Computed values

PbPdSe2O6 (space group C2/c) by SevenNet-l3i5 (machine-learned potential) => shear modulus (Hill average) 13.49 GPa, Young's modulus (Hill average) 35.96 GPa, Poisson's ratio (Hill average) 0.333, longitudinal speed of sound in a polycrystal 3.090 km/s, transverse speed of sound in a polycrystal 1.547 km/s, elastic Debye temperature 202.0 K
Pt4SSe9Sn (space group #156) by TASK => calculated band gap 0.00 eV
Mg2SeTe3Zn2 (space group #115) by AK13 => mean electron mass 0.32 m_e
CsCl-type CoTi by r2SCAN+SOC => net moment 0.43 μB/atom